We ran GGA-PBE on a sheet of 2H-CdI2 (P-3m1) (1 layer) (remark: doubtful: it includes the strain energy of another functional's geometry) and found that its E$_f$ is -0.70 eV/atom. When a freestanding sheet of Pt$_3$Se$_4$Te$_2$ (P3m1, No. 156) (1 ML) is calculated with LDA (remark: doubtful: it includes the strain energy of another functional's geometry), the E$_f$ is -0.35 eV/atom. When a sheet of TiVSe2Te2 (Pm) (1 layer) is calculated with PBE+D3(BJ), the E$_f$ is -0.57 eV/atom. We ran PET-OMat-S (machine-learned potential) on Si$_4$GeC$_3$ (P-43m, No. 215) and found that its E$_f$ is 0.19 eV/atom. When Pb$_2$GeSiO$_8$ (Pmmm, No. 47) is calculated with LAK (remark: doubtful: it includes the strain energy of another functional's geometry), the E$_f$ is -1.38 eV/atom. When TiSnSe$_4$ (Imma, No. 74) is calculated with SevenNet-0 (machine-learned potential), the E$_f$ is -0.77 eV/atom. When a freestanding sheet of MoW$_2$Te$_6$ is calculated with GGA-PBEsol, the E$_f$ is -0.15 eV/atom. We ran SevenNet-l3i5 (machine-learned potential) on a freestanding sheet of ordered InSe$_{0.5}$S$_{0.5}$ (P6$_3$mc, No. 186) (1 ML) (remark: doubtful: it includes the strain energy of another functional's geometry) and found that its E$_f$ is -0.53 eV/atom.